Computed values

| Formula | Space group | Theory | Density of states within about 0.2 eV of the Fermi energy [states/eV per atom] |
|---|---|---|---|
| Ta8In | I4/mmm | WC | 1.042 |